Calculated properties

formula  case  theory  remark  result
CH2C(O)O/Ru(10-15) adsorption system  -  r²SCAN+rVV10//rev-vdW-DF2  the same calculation in rev-vdW-DF2 missed its lab check  ΔE_f (vs. CH4(g), H2O(g), H2(g)) 1.22 eV
N occupying the oxygen site in a-InGaZnO4  at an O site originally bonded to Ga at 1.93 Å, Zn at 1.95 Å, Ga at 1.97 Å, Fermi level at the conduction band minimum, against ½N2 and ½O2  HSE06  a learned potential made the glass; not checked against measurements, and a related check on crystals missed; one site in one model  E_form, charge state -1 4.10 eV
CHCHCHCHC adsorbed on Si-terminated PtSi(011) (axes b < a < c)  -  optB88-vdW//rev-vdW-DF2  the same calculation in rev-vdW-DF2 missed its lab check; the surface itself rearranges  formation energy with CH4(g) and H2(g) as reference states 5.88 eV
cyclo-C(CCH2)CHCH(O)CHCHCH adsorption structure on Mo(111)  -  rev-vdW-DF2  this method missed its lab check  ΔE_f (vs. CH4(g), H2O(g), H2(g)) 6.24 eV
CCHCHCC/Ir(211) adsorption system  -  optB88-vdW//rev-vdW-DF2  the same calculation in rev-vdW-DF2 missed its lab check  formation energy with CH4(g) and H2(g) as reference states 5.30 eV
Ni(CH2CHCH)Cp adsorbed on Ni(111)  -  RPBE//rev-vdW-DF2  the same calculation in rev-vdW-DF2 missed its lab check  E_form (ref. Ni(s), CH4(g), H2(g)) 10.36 eV
Ni(cyclo[CCHCHCHCH])(CH2CHCH2) adsorbed on Al/Ni-terminated NiAl(110) precovered with 0.6 Ni(Cp) per nm²  1.64 nm² cell  optB88-vdW//rev-vdW-DF2  the same calculation in rev-vdW-DF2 missed its lab check on clean surfaces  E_form (ref. Ni(s), CH4(g), H2(g)) 8.68 eV
SiH3 adsorption on Ru/Si-terminated CsCl-type RuSi(110)  -  rev-vdW-DF2  this method missed its lab check  formation energy with SiH4(g) and H2(g) as reference states -1.34 eV